{"compound": "(11-20) CuSiAsS surface", "space_group": "#160", "system": "3.8 Å thick layer", "method": "DFT-r2SCAN", "mean distance to the nearest neighbour [Å]": 2.171, "distance between the film's outermost nuclei [Å]": 2.463, "shortest distance between two atoms [Å]": 2.104}